Simulation summary

PBEsol+DMFT gives ordered ScMn2Si0.5Ge0.5C (space group Amm2) a maximum long-time d-shell magnetic moment in the paramagnetic phase of 1.058 μ_B, a largest equal-time local magnetic moment of any d shell of 2.178 μ_B and a QP mass enhancement of 2.333. PBEsol gives Fe4CoPt3 (space group P4/mmm) (using the Fe4CoNi3 cell parameters) a magnetization M of 1.25 Bohr magnetons per atom. rev-vdW-DF2 gives Cd2SnCuO4 (space group Imm2) an average DOS within approximately ±0.2 eV of the Fermi level of 0.275 states/eV per atom. SevenNet-l3i5 (machine-learned potential) predicts that Ba3OS2 (space group P-3m1) (P3m1 ordered phase, 33% dissimilar pairs) has a volume per atom of 29.2 Å^3/atom.